| compound | symmetry | case | method | remark | result |
|---|---|---|---|---|---|
| PbZnO2 | Pbca, #61 | - | DFT-HSE06 | - | calculated band gap 3.2 eV |
| Sr3P2 | I-42d, #122 | - | r2SCAN+rVV10 | without LO-TO splitting | highest zone-center phonon 282 cm⁻¹ |
| MgIn2I4 | P42/mbc | (101) surface | DFT-r2SCAN | - | surface energy 0.1 J/m² |
| ordered LiZnIn0.5Ga2.5As4 | Pmm2, #25 | - | r2SCAN+rVV10 | - | calculated band gap 0.6 eV |
| RhPdBeAl5 | P-6m2, #187 | - | DFT-r2SCAN | - | volume 15 Å³ per atom |
| WFe2B2 | P4/mbm | - | DFT-r2SCAN | - | volume 10 Å³ per atom |
| ordered Mg0.2Zn0.8O | P3m1, #156 | - | strained cells' stresses (r2SCAN) | - | longitudinal modulus, as AMSET was given it 203 GPa |
| CsRb2Ag2GaS4 | P21/c | temperature: 300 | r2SCAN+rVV10 | - | lattice thermal conductivity along c at 300 K by the Boltzmann equation in r2SCAN 0.21 W/(m K) |